Within HSE06 + spin-orbit coupling, Ba2ZnAs2 [Ibam] is found to have a undoped conductivity over relaxation time (600 K) of 0.00017 ×10¹⁸ per Ω m s and a undoped conductivity over relaxation time (900 K) of 0.012 ×10¹⁸ per Ω m s.

Within r2SCAN, BaTaF7 [P21/m] (at 300 K) is found to have a cubic forces at classical thermal displacements percent of harmonic of 16, a four phonon percent of heat carrying phonons scattering of 35 and a tunnelling percent of conductivity of 40.